[r²SCAN] MgMoO4·H2O (P-1, No. 2): oxidation potential vs. Mg metal = 3.39 V, lower limit of the electrochemical stability window vs. Mg = 1.81 V, Mg capacity of the first oxidation step = 265 mAh/g, Q_red (first step, Mg uptake) = 133 mAh/g, width of the stable potential window against magnesium = 1.58 V